Computed values

We ran r2SCAN, of the electrons alone, at long wavelengths on Cs2NaLuF6 (Fm-3m) and found that its refractive index is 1.499 and its birefringence Δn is 0.000.
We ran PBEsol, of the electrons alone, at long wavelengths on tetragonal barium dioxide and found that its refractive index is 1.917 and its birefringence Δn is 0.067. In experiments on it, the refractive index is 1.85 (at 589 nm, greatest principal value).